According to DFT-r2SCAN, CdPdCa in #62 has a single-crystal elastic constant C11 of 89.4 GPa, a single-crystal elastic constant C12 of 47.4 GPa, a single-crystal elastic constant C13 of 43.7 GPa, a single-crystal elastic constant C22 of 81.4 GPa, a single-crystal elastic constant C23 of 64.2 GPa and a single-crystal elastic constant C33 of 101 GPa.
At the DFT-r2SCAN level, Ba2CeTa2N6 in I4/mmm shows a single-crystal elastic constant C11 of 261 GPa, a single-crystal elastic constant C12 of 135 GPa, a single-crystal elastic constant C13 of 73.9 GPa, a single-crystal elastic constant C33 of 170 GPa, a single-crystal elastic constant C44 of 45.1 GPa and a single-crystal elastic constant C66 of 142 GPa.
According to r²SCAN+rVV10, TaTeCl$_9$ in #2 has a single-crystal elastic constant C44 of 10.6 GPa, a single-crystal elastic constant C55 of 5.7 GPa, a single-crystal elastic constant C66 of 7.0 GPa, a single-crystal elastic constant C14 of 0.5 GPa, a single-crystal elastic constant C15 of 1.0 GPa and a single-crystal elastic constant C16 of 1.6 GPa.
At the DFT-r2SCAN level, InAuPd$_6$ in #12 shows a single-crystal elastic constant C46 of 0.1 GPa.
At the r²SCAN+U level, CrSr$_2$O$_4$Cl in #57 shows a single-crystal elastic constant C44 of 34.7 GPa, a single-crystal elastic constant C55 of 22.9 GPa and a single-crystal elastic constant C66 of 30.7 GPa.
At the DFT-r2SCAN level, ZrHfSc$_3$ in #12 shows a single-crystal elastic constant C44 of 21.0 GPa, a single-crystal elastic constant C55 of 46.1 GPa, a single-crystal elastic constant C66 of 40.3 GPa, a single-crystal elastic constant C15 of -9.0 GPa, a single-crystal elastic constant C25 of 3.6 GPa and a single-crystal elastic constant C35 of -0.9 GPa.
At the DFT-r2SCAN level, Fe$_4$MgSc in #216 shows a single-crystal elastic constant C11 of 161 GPa, a single-crystal elastic constant C12 of 77.0 GPa and a single-crystal elastic constant C44 of 75.9 GPa.
At the r²SCAN+rVV10 level, TaFeTe$_3$ in #11 shows a single-crystal elastic constant C46 of -4.6 GPa.
At the DFT-r2SCAN level, SrPtGe2Si in I4mm shows a single-crystal elastic constant C11 of 143 GPa, a single-crystal elastic constant C12 of 62.7 GPa, a single-crystal elastic constant C13 of 72.2 GPa, a single-crystal elastic constant C33 of 153 GPa, a single-crystal elastic constant C44 of 51.8 GPa and a single-crystal elastic constant C66 of 42.5 GPa.
According to DFT-r2SCAN, ZnAuSc$_2$ in #123 has a single-crystal elastic constant C11 of 183 GPa, a single-crystal elastic constant C12 of 36.4 GPa, a single-crystal elastic constant C13 of 78.7 GPa, a single-crystal elastic constant C33 of 149 GPa, a single-crystal elastic constant C44 of 68.5 GPa and a single-crystal elastic constant C66 of 38.9 GPa.
At the r²SCAN+U level, Cr4WF12 in I4/mmm shows a single-crystal elastic constant C11 of 76.4 GPa, a single-crystal elastic constant C12 of 68.1 GPa, a single-crystal elastic constant C13 of 24.3 GPa, a single-crystal elastic constant C33 of 182 GPa, a single-crystal elastic constant C44 of 28.9 GPa and a single-crystal elastic constant C66 of 42.5 GPa.
According to r²SCAN+rVV10, C11H11CdNO5 in P-1 has a single-crystal elastic constant C11 of 28.8 GPa, a single-crystal elastic constant C12 of 13.8 GPa, a single-crystal elastic constant C13 of 25.5 GPa, a single-crystal elastic constant C22 of 31.2 GPa, a single-crystal elastic constant C23 of 26.0 GPa and a single-crystal elastic constant C33 of 54.7 GPa.
At the DFT-r2SCAN level, Al$_3$Dy$_2$Ge$_4$ in #64 shows a single-crystal elastic constant C11 of 101 GPa, a single-crystal elastic constant C12 of 53.8 GPa, a single-crystal elastic constant C13 of 68.7 GPa, a single-crystal elastic constant C22 of 161 GPa, a single-crystal elastic constant C23 of 61.3 GPa and a single-crystal elastic constant C33 of 133 GPa.
According to DFT-r2SCAN, Zn$_2$GeAs$_4$ in #62 has a single-crystal elastic constant C11 of 102 GPa, a single-crystal elastic constant C12 of 24.1 GPa, a single-crystal elastic constant C13 of 35.5 GPa, a single-crystal elastic constant C22 of 116 GPa, a single-crystal elastic constant C23 of 46.7 GPa and a single-crystal elastic constant C33 of 103 GPa.
According to DFT-r2SCAN, Pd$_2$Mg$_5$Ba in #71 has a single-crystal elastic constant C44 of 15.7 GPa, a single-crystal elastic constant C55 of 19.9 GPa and a single-crystal elastic constant C66 of 27.1 GPa.
According to r²SCAN+rVV10, C$_{12}$H$_{10}$Cl$_2$HgN$_4$ in #2 has a single-crystal elastic constant C24 of -0.7 GPa, a single-crystal elastic constant C25 of 3.4 GPa, a single-crystal elastic constant C26 of -4.3 GPa, a single-crystal elastic constant C34 of -0.3 GPa, a single-crystal elastic constant C35 of -4.5 GPa and a single-crystal elastic constant C36 of -1.7 GPa.